DFT results

With GGA-PBEsol, we obtain for an Al dopant on a Sn site in HfSn₂GeO₈ (space group Immm) (substitution level 1/4) (remark: doubtful: it includes the strain energy of another functional's geometry) a substitution energy E_sub of -1.71 eV.
Calculations on Sn substituting for Ge (4-fold site) in LaRhGe3 (space group I4mm) (1 in 15) with GGA-PBEsol yield a substitution energy E_sub of 0.34 eV.